According to r2SCAN on HSE06 geometries, the Y–Mg complex (Y<sub>Hf</sub>–Mg<sub>Hf</sub>) in monoclinic HfO<sub>2</sub> (charge 0, spin 1/2, about C1 symmetry, nucleus: O with 1 O at 1.32 Å, 1 Hf at 2.26 Å and 1 Y at 2.39 Å, 1.32 Å from the atom with the most spin) has an integrated spin magnetization in the atom's Voronoi volume of 0.365 electrons.
According to rev-vdW-DF2//r2SCAN+rVV10, the reaction O-H* + Ta(NMe2)5 → O-Ta(NMe2)4* + HNMe2 (first ligand exchange) on amorphous SiO<sub>2</sub> with a surface OH density of 4.1 nm⁻² (1.45 nm² cell) (remark: not checked against measurements; one patch of a glass that a learned potential made) has a pre-reaction adsorption energy (negative = energetically favorable) of -1.17 eV, a reaction energy from separated reactants to separated products of -1.39 eV, a reaction energy from separated reactants to separated products at the most favorable site found of -1.88 eV, a net energy change for adsorption plus surface reaction, starting from separated reactants and excluding product desorption of -1.74 eV and a desorption energy of the gas-phase product of 0.35 eV.